DFT results

formula & system & theory & remark & ⁹¹Zr quadrupole coupling constant C$_Q$ [MHz] & Voronoi spin population of the atom [electrons] \\
\hline
monoclinic ZrO$_2$ & F replacing O paired with La replacing Zr, charge +1, spin 1/2, on the O site with 3 Zr at a mean 2.09 Å, about C1 symmetry, nucleus: Zr with 7 O at 2.03 to 2.32 Å, 3.95 Å from the atom with the most spin & PBEsol on HSE06 geometries & a lower, rearranged state exists & 23.9 & 0.006 \\